First-principles data

| crystal | case | theory | remark | ¹⁷O quadrupolar coupling constant C_Q [MHz] |
|---|---|---|---|---|
| low-density non-crystalline InGaZnO4 (mass density 4.75 g/cm³) | O atom (bonded to 1 In and 2 Ga at 1.89 to 2.15 Å), defect-free, melt-quenched sample 2 | r2SCAN with semicore states | such values missed their lab check; a learned potential made the glass | 4.03 |